compound; system; functional; remark; initial-state O 1s binding-energy shift (relative to its element's mean in the defect-free film) [eV]; initial-state O 1s binding-energy shift (relative to the same atom without the defect) [eV]
InGaZnO₄ with an amorphous structure; "O atom (bonded to 2 Ga and 1 Zn; 3.77 Å from the defect) at interstitial H (charge +1; as a hydroxyl; nearest metals In at 2.6 Å, In at 2.7 Å, Ga at 3.0 Å, Ga at 3.0 Å and Zn at 3.4 Å)"; DFT (r2SCAN); "not checked against measurements; a learned potential made the glass; without the cell's charged background, about 0.2 eV higher per unit of positive charge; with the core hole its sign may differ"; 0.20; -0.10